| Crystal | System | Method | Remark | Result |
|---|---|---|---|---|
| InGaZnO4 (amorphous, bare surface) | N atom (in C2H6N; bonded to 2 C, and to Ga of the surface) of reacted Ti(NMe2)4 (split into C6H18N3Ti (on O and Zn) and C2H6N (on Ga)), coverage 0.86 × 10¹⁴ cm⁻² | r2SCAN on r2SCAN+rVV10 geometries | one small patch, and a learned potential made the glass; other products may be lower | Q_Bader of N (ground state) -1.28 e; final-state partial charge on N from Bader analysis, including the charge of the core hole -1.19 e; change in adsorbate Bader electron population from the ground state to the core-hole state (overestimates electron transfer) 0.24 |
| α-cristobalite SiO2(101) surface with 4.9 single silanol groups per nm² | surface O atom (bonded to Si, and to O of the adsorbate; 2.3 Å below the adsorbate-free surface's top heavy atom) beside adsorbed atomic O, coverage 0.61 × 10¹⁴ cm⁻² | r2SCAN ΔSCF on r2SCAN+rVV10 geometries | its lab check passed, but had no case like this; at best metastable, as a reacted form is lower; a bond of the surface opens | initial-state part of BE(O 1s) − BE(substrate O 1s) 1.34 eV |